Computed values

We ran PBE on the V_Ge× defect in Si₇Ge (P-43m) (32-atom cell, Ge-rich) and found that its defect formation energy is 3.64 eV.
We ran RPBE on the V_C× defect (next to 2 Hf and 4 Ta) in Ta₃HfC₄ (Pm-3m) (32-atom cell, from the pure elements) (remark: doubtful: it includes the strain energy of another functional's geometry) and found that its defect formation energy is 0.68 eV.
We ran PBEsol on a neutral Pt vacancy in Pt3Ga7 (Im-3m) (40-atom cell, Pt-rich) and found that its defect formation energy is 2.43 eV.
We ran PBE+D3(BJ) on the V_Se× defect (next to 1 Cd and 3 Hg) in Hg₂Cd₃Se₂Te₃ (Cm) (30-atom cell, from the pure elements) (remark: doubtful: it includes the strain energy of another functional's geometry) and found that its defect formation energy is 1.34 eV.
We ran PBEsol on the V_Ta× defect in ilmenite-type TaLiO₃ (40-atom cell, from the pure elements) (remark: doubtful: the run may have ended in a false, metastable or unconverged electronic or spin state) and found that its defect formation energy is 17.60 eV.
When the Siᵢ× defect in GeSi₃ (P2₁/m) (32-atom cell, Ge-rich) is calculated with MACE-MPA-0 (machine-learned potential), the defect formation energy is 2.66 eV.
When a neutral Cu interstitial in Ga5AlP6 (P1) (24-atom cell, from the pure elements) is calculated with revPBE (remark: doubtful: it includes the strain energy of another functional's geometry), the defect formation energy is 2.09 eV.
We ran r2SCAN on the Ti_Cr× defect in CrTiC₂ (R-3m) (28-atom cell, from the pure elements) and found that its defect formation energy is -2.20 eV.
We ran PET-OMat-S (machine-learned potential) on the V_Ti× defect in TiNbS₄ (P-6m2) (24-atom cell, from the pure elements) (remark: doubtful: it includes the strain energy of another functional's geometry) and found that its defect formation energy is 5.32 eV.
When the V_Ga× defect (site 1 of 4) in AlGa₄As₅ (Cm) (30-atom cell, from the pure elements) is calculated with MACE-MPA-0 (machine-learned potential), the defect formation energy is 2.41 eV.
We ran LAK on the Sc_Al× defect (site 1 of 2) in Al₃Sc₅N₈ (Cmm2) (32-atom cell, from the pure elements) (remark: doubtful: it includes the strain energy of another functional's geometry) and found that its defect formation energy is -1.22 eV.
We ran LDA on the V_Ge× defect (6-fold site) in SnGe₂N₄ (Imma) (28-atom cell, from the pure elements) (remark: doubtful: it includes the strain energy of another functional's geometry) and found that its defect formation energy is 6.96 eV.
When the Bᵢ× defect in Hg₃Li (P6₃/mmc) (under +1.2% of biaxial strain in the (0001) plane, 24-atom cell, Hg-rich) is calculated with PBE (remark: doubtful: it includes the strain energy of another functional's geometry), the defect formation energy is 3.06 eV.
We ran PBEsol on the Hᵢ× defect in Mo₂W₃ (I4/mmm) (25-atom cell, W-rich) and found that its defect formation energy is 0.55 eV.
When the V_N× defect (site 4 of 8) in GaInN₂ (P3m1) (48-atom cell, from the pure elements) is calculated with PBEsol, the defect formation energy is 1.58 eV.
We ran PBEsol on the Al_N× defect in AlTi₂N MAX phase (32-atom cell, from the pure elements) and found that its defect formation energy is 8.89 eV.
When the V_Si× defect (site 3 of 3) in a sheet of Si₃H (32-atom cell, H-rich) is calculated with SevenNet-0 (machine-learned potential), the defect formation energy is 2.19 eV.
When the Liᵢ× defect in Al₅InAs₆ (P1) (24-atom cell, from the pure elements) is calculated with PET-OMat-S (machine-learned potential), the defect formation energy is -0.11 eV.
We ran r2SCAN on the Sb_Al× defect (next to 3 P and 1 Sb) in Al₃Ga₂PSb₄ (Cm) (30-atom cell, from the pure elements) and found that its defect formation energy is 1.37 eV.
We ran LDA on the V_Co× defect in NiCoSi₄ (R-3m) (24-atom cell, from the pure elements) (remark: doubtful: it includes the strain energy of another functional's geometry) and found that its defect formation energy is 3.10 eV.
We ran LDA on the Mo_Se× defect (next to 2 Mo and 1 Ti) in Mo₃TiS₄Se₄ (Pmm2) (24-atom cell, from the pure elements) (remark: doubtful: it includes the strain energy of another functional's geometry) and found that its defect formation energy is 3.42 eV.
When a neutral Co vacancy in Co3NiSi8 (Pm-3m) (24-atom cell, from the pure elements) is calculated with PBE (remark: doubtful: it includes the strain energy of another functional's geometry), the defect formation energy is 2.41 eV.
When the V_Ge× defect (site 2 of 2) in SnGe₂S₃ (P3m1) (24-atom cell, from the pure elements) is calculated with LDA, the defect formation energy is 0.71 eV.
When the V_N× defect in TaN (P-6m2) (under -2.4% of biaxial strain in the (0001) plane, 36-atom cell, N-rich) is calculated with PBE (remark: doubtful: it includes the strain energy of another functional's geometry), the defect formation energy is 4.85 eV.
When a neutral Al-on-As antisite (site 2 of 3) in Al2AsSb (P3m1) (48-atom cell, from the pure elements) is calculated with r2SCAN+D4 (remark: doubtful: it includes the strain energy of another functional's geometry), the defect formation energy is 3.45 eV.
When the Oᵢ× defect in Hf₂S₃Te (P3m1) (24-atom cell, from the pure elements) is calculated with LDA (remark: doubtful: it includes the strain energy of another functional's geometry), the defect formation energy is -2.19 eV.
We ran SevenNet-l3i5 (machine-learned potential) on the Se_Te× defect (6-fold site) in Sb₄Se₃Te₃ (P-1) (30-atom cell, from the pure elements) and found that its defect formation energy is -0.29 eV.
We ran LDA on a neutral Ge vacancy (site 5 of 9) in Ge9Si (R3m) (30-atom cell, Si-rich) (remark: doubtful) and found that its defect formation energy is 2.35 eV.
When the Liᵢ× defect in β-Si₃N₄ (28-atom cell, Si-rich) is calculated with LDA (remark: doubtful: it includes the strain energy of another functional's geometry), the defect formation energy is 1.73 eV.
When a neutral Ti vacancy in Ti2CN (R-3m) (28-atom cell, from the pure elements) is calculated with r2SCAN, the defect formation energy is 5.76 eV.
When the Coᵢ× defect in NiCoIrSi₆ (Imm2) (36-atom cell, from the pure elements) is calculated with revPBE (remark: doubtful: it includes the strain energy of another functional's geometry), the defect formation energy is 0.10 eV.
We ran PET-OMat-S+D3(BJ) (machine-learned potential) on the Asᵢ× defect in c-BAs (54-atom cell, As-rich) and found that its defect formation energy is 8.51 eV.